- Ca3SbBO3 (P63/mmc): r²SCAN formation energy per atom -2.6 eV atom⁻¹
- GaCaGeH (#156): r²SCAN formation energy per atom -0.5 eV atom⁻¹
- Cu10Sn3 (P63/m): r²SCAN+rVV10 formation energy per atom 0.0 eV atom⁻¹
- Cd8Be8Ge16SbP31 (#1): r²SCANh formation energy per atom -0.2 eV atom⁻¹
- MnSi15N32 (#148): r²SCAN formation energy per atom -0.6 eV atom⁻¹
- IrMo5V6 (#71): r²SCAN formation energy per atom -0.3 eV atom⁻¹
- Mn4LaSi2 (#65): r²SCAN formation energy per atom -0.4 eV atom⁻¹
- Hf5C4N (#71): r²SCAN formation energy per atom -1.3 eV atom⁻¹
- PbMg15C8 (#216): r²SCANh formation energy per atom 0.3 eV atom⁻¹
- In3Te4 (#164): rev-vdW-DF2 formation energy per atom -0.2 eV atom⁻¹
- LaTlLiTe4 (#129): r²SCAN+rVV10 formation energy per atom -1.0 eV atom⁻¹
- InZnGeAs3 (#8): r²SCAN formation energy per atom -0.3 eV atom⁻¹